Computed values

Task: estimate the the RPA on a second structure type (on r²SCAN's orbitals) result for half-Heusler MgPtSb [F4̄3m].
Answer: relative energy of the ZrBeSi-type phase in the random-phase approximation 298 meV per atom

Task: estimate the the RPA on a second structure type (on r²SCAN's orbitals) result for MgAuSb [F-43m].
Answer: relative energy of the ZrBeSi-type phase in the random-phase approximation 279 meV per atom and absolute RPA energy difference relative to the ZrBeSi-type structure 279 meV per atom